MnFe3Co2Ni2 (C222) / PBEsol (remark: doubtful) / density: 8.951 g/cm³ / mean distance to the nearest neighbour: 2.445 Å / lattice constant a: 4.902 Å / lattice constant b: 7.031 Å / lattice constant c: 4.927 Å / mean distance from Mn to its 12 nearest neighbours: 2.471 Å